Simulation summary

Pd3Cu2 (space group No. 123), (103) facet
functional: DFT-r2SCAN
surface energy γ: 1.69 J/m²

bismuth triazide (space group No. 2), (010) facet
functional: band alignment in G0W0 (on r2SCAN's bands)
IP (G0W0, most stable surface): 8.27 eV
depth of the G0W0 quasiparticle conduction band edge below the vacuum level: 4.32 eV

HfTi5C6 (space group No. 12)
functional: DFT-r2SCAN
theoretical density: 6.42 g cm⁻³
E_compound − E_competing phases: 30 meV per atom
atomisation energy per atom: 7.26 eV per atom
electronic DOS g(EF): 0.13 per eV per atom

Sc7Pd2Te2 (space group No. 44)
functional: DFT-r2SCAN
remark: the magnetic order is undecided
net magnetic moment μ: 0.06 μ_B/atom

BaMg31Ru32P32 (space group No. 8), spin polarization neglected
functional: DFT-r2SCAN
formation energy per atom: -0.66 eV per atom

Sc5SiSe4 (space group I4/m)
functional: DFT-r2SCAN
G-modulus: 52 GPa
Young's modulus E: 129 GPa

AcSn5 (space group P6/mmm)
functional: DFT-r2SCAN
bulk modulus: 52 GPa

Mg2MnPd5 (space group No. 55), (041) facet
functional: DFT-r2SCAN
remark: on (041), with the saddle 0.45 eV below the gas
r2SCAN activation energy for H2S dissociation from the gas phase: 0.00 eV